Task: estimate the DFT-r2SCAN result for MgTiZn$_{2}$ (Fm$\bar{3}$m, cubic).
Answer: unit-cell parameter a 6.332 angstrom, mass per unit volume 5.309 g/cm³ and mean nearest-neighbour distance 2.742 angstrom

Task: estimate the DFT-r2SCAN result for V$_{2}$Mo$_{3}$ (R$\bar{3}$m, rhombohedral).
Answer: unit-cell parameter a 4.338 angstrom, cell length c 13.45 angstrom, mass per unit volume 8.861 g/cm³ and mean nearest-neighbour distance 2.652 angstrom

Q: What does DFT-r2SCAN give for ordered In$_{0.5}$Ga$_{0.5}$S (Pmn2$_{1}$, orthorhombic) (uniaxial strain ε = -0.8% along [010])?
A: The unit-cell parameter a is 3.793 angstrom, the lattice constant b is 10.05 angstrom, the cell length c is 4.823 angstrom, the mass per unit volume is 4.490 g/cm³, the mean nearest-neighbour distance is 2.420 angstrom and the min. S–1NN distance is 2.321 angstrom.

Q: What does r2SCAN+D3(BJ) give for HfPtSe$_{3}$Te (P3m1, trigonal) (under biaxial strain of -0.75% in the (0001) plane)?
A: The unit-cell parameter a is 3.772 angstrom, the cell length c is 12.05 angstrom, the mass per unit volume is 8.253 g/cm³, the mean nearest-neighbour distance is 2.622 angstrom, the min. Pt–1NN distance is 2.551 angstrom and the longest Pt bond length in the first coordination shell is 2.618 angstrom.

Q: What does DFT-HSE06 give for NaAg$_{4}$Br$_{5}$ (I4/mmm, tetragonal) (under biaxial strain of +0.8% in the (001) plane)?
A: The unit-cell parameter a is 4.176 angstrom, the cell length c is 29.02 angstrom, the mass per unit volume is 5.604 g/cm³, the mean nearest-neighbour distance is 2.886 angstrom, the min. Ag–1NN distance is 2.866 angstrom and the longest Ag bond length in the first coordination shell is 2.953 angstrom.

Q: What does r2SCAN+rVV10 give for TaMoSe$_{2}$Te$_{2}$ (P3m1, trigonal) (under biaxial strain of -1.6% in the (0001) plane)?
A: The unit-cell parameter a is 3.440 angstrom, the cell length c is 13.68 angstrom, the mass per unit volume is 8.177 g/cm³, the mean nearest-neighbour distance is 2.618 angstrom, the min. Mo–1NN distance is 2.546 angstrom and the longest Mo bond length in the first coordination shell is 2.713 angstrom.

Task: estimate the DFT-r2SCAN result for MgAl$_{2}$SnO$_{6}$ (R3, rhombohedral) (under biaxial strain of +1.5% in the (0001) plane).
Answer: unit-cell parameter a 5.086 angstrom, cell length c 13.28 angstrom, mass per unit volume 4.905 g/cm³, mean nearest-neighbour distance 1.918 angstrom, min. Mg–1NN distance 2.059 angstrom and longest Mg bond length in the first coordination shell 2.162 angstrom

Task: estimate the rVV10 result for SnGeO$_{3}$ (R$\bar{3}$, rhombohedral).
Answer: unit-cell parameter a 5.051 angstrom, cell length c 20.77 angstrom, mass per unit volume 5.196 g/cm³ and mean nearest-neighbour distance 1.978 angstrom

Q: What does DFT-r2SCAN give for VRuIrGa (F-43m) (at 1.5 GPa)?
A: The unit-cell parameter a is 6.002 angstrom, the mass per unit volume is 12.72 g/cm³, the mean nearest-neighbour distance is 2.599 angstrom, the min. V–1NN distance is 2.599 angstrom, the longest V bond length in the first coordination shell is 2.599 angstrom and the change in cell volume is -0.572 %.

Task: estimate the HSE06+D3 result for F (Cmce, orthorhombic) (at 1 GPa) (remark: doubtful: two programs disagree under rVV10).
Answer: unit-cell parameter a 4.970 angstrom, lattice constant b 3.385 angstrom and change in cell volume -10.75 %

Task: estimate the r2SCAN+D3(BJ) result for Sn$_{2}$PtS$_{4}$Se$_{2}$ (C2/m, monoclinic) (under biaxial strain of -1% in the (100) plane).
Answer: unit-cell parameter a 13.21 angstrom, lattice constant b 3.647 angstrom, cell length c 8.759 angstrom, mass per unit volume 5.852 g/cm³, mean nearest-neighbour distance 2.483 angstrom and min. S–1NN distance 2.389 angstrom

Task: estimate the DFT-r2SCAN result for NaBiHf2O6 (R3).
Answer: unit-cell parameter a 5.699 angstrom, cell length c 14.30 angstrom, mass per unit volume 8.486 g/cm³, mean nearest-neighbour distance 2.110 angstrom, min. Na–1NN distance 2.467 angstrom and longest Na bond length in the first coordination shell 2.587 angstrom